DFT results

Within PBE+D3(BJ), ReMoS2Se2 (No. 156) (1.5 GPa) is found to have a near-Fermi-level density of states (DOS, window half-width ≈ 0.2 eV) of 0.449 states/eV per atom.
Within DFT-PBEsol, CoB (Pnma) (-3.6% uniaxial strain along [100], other dimensions held) (remark: doubtful) is found to have a near-Fermi-level density of states (DOS, window half-width ≈ 0.2 eV) of 0.116 states/eV per atom.
Within DFT-PBE, Pd2GeSi (No. 31) (+1.5% [001] uniaxial strain, lateral dimensions fixed) is found to have a near-Fermi-level density of states (DOS, window half-width ≈ 0.2 eV) of 0.284 states/eV per atom, an E_strain of 2.156 meV atom⁻¹ and a uniaxial stress (tension positive) of 2.881 GPa.
HfPbH6 (No. 166) was studied in PW91, where its near-Fermi-level density of states (DOS, window half-width ≈ 0.2 eV) equals 0.142 states/eV per atom.
Rh2LaAs2 (No. 129) ((001) plane strained biaxially by +0.75%) was studied in vdW-DF, where its near-Fermi-level density of states (DOS, window half-width ≈ 0.2 eV) equals 0.837 states/eV per atom, its E_strain equals 0.871 meV atom⁻¹ and its half-trace of the in-plane stress tensor (compression negative) equals 0.749 GPa.
Rb4PBr (P-6m2) was studied in PBE+D3(BJ) (remark: doubtful), where its near-Fermi-level density of states (DOS, window half-width ≈ 0.2 eV) equals 0.054 states/eV per atom.
A 2D sheet of Mo3TaS8 (cell parameters taken from TaMo3Se8) was studied in r2SCAN+rVV10, where its near-Fermi-level density of states (DOS, window half-width ≈ 0.2 eV) equals 0.206 states/eV per atom.
Mo3W (No. 10) ((001) plane strained biaxially by -3%) was studied in PW91, where its near-Fermi-level density of states (DOS, window half-width ≈ 0.2 eV) equals 0.591 states/eV per atom.